DFT results

## MgRh6P4 (space group P-6m2), no spin
DFT (r2SCAN) results
enthalpy of formation: -0.81 eV per atom

## Ra2SrF6 (space group Immm)
hybrid DFT (HSE06) results
enthalpy of formation: -3.95 eV per atom

## Ir3Pt2Be3 (space group P4/mmm)
DFT (r2SCAN) results
enthalpy of formation: -0.51 eV per atom

## SrSiHF7 (space group P1)
DFT (r2SCAN) results
enthalpy of formation: -3.34 eV per atom

## Na2InSn (space group P-3m1)
r2SCAN+rVV10 results
enthalpy of formation: -0.26 eV per atom

## CaTi4N5 (space group R-3m)
DFT (r2SCAN) results
enthalpy of formation: -1.82 eV per atom

## NbOBr2F (space group Imm2)
rev-vdW-DF2 results
enthalpy of formation: -1.94 eV per atom

## Pb2GeS4 (space group C2/c)
r2SCAN+rVV10 results
enthalpy of formation: -0.49 eV per atom

## CaMgSi (space group P4/nmm)
DFT (r2SCAN) results
enthalpy of formation: -0.48 eV per atom

## Ti2PoO6 (space group P-31m)
hybrid DFT (HSE06) results
enthalpy of formation: -2.43 eV per atom

## TaSe2 (space group C2/m)
DFT (r2SCAN) results
enthalpy of formation: -0.92 eV per atom

## NaRh2P2 (space group Amm2)
DFT (r2SCAN) results
enthalpy of formation: -0.75 eV per atom

## Li2NiMnO4 (space group P2/c)
r2SCAN+U results
enthalpy of formation: -1.95 eV per atom

## ThAu2Al2 (space group I4/mmm)
DFT (r2SCAN) results
enthalpy of formation: -0.75 eV per atom

## LiFeSe2 (space group I-42d)
DFT (r2SCAN) results
enthalpy of formation: -0.79 eV per atom

## MoMnGaC (space group P63mc)
DFT (r2SCAN) results
enthalpy of formation: -0.14 eV per atom

## MoRhSi (space group Pnma)
DFT (r2SCAN) results
enthalpy of formation: -0.58 eV per atom

## ordered Hf0.5Ti0.5S2 (space group P-3m1)
r2SCAN+D4 results
enthalpy of formation: -1.64 eV per atom

## LiAlBr4 (space group Cmcm)
DFT (LDA) results
enthalpy of formation: -1.25 eV per atom

## AuSn3Sb6 (space group R-3m)
DFT (r2SCAN) results
enthalpy of formation: 0.02 eV per atom

## Si(CN2)2 (space group Pn-3m)
r2SCAN+rVV10 results
enthalpy of formation: -0.21 eV per atom

## MgMn2H (space group I-4m2)
DFT (r2SCAN) results
enthalpy of formation: 0.02 eV per atom

## (NO2)NO2Cl2F4 (space group Pm)
r2SCAN+D4 results
enthalpy of formation: -0.47 eV per atom

## Ti3InB4 (space group P-6m2)
DFT (r2SCAN) results
enthalpy of formation: -0.91 eV per atom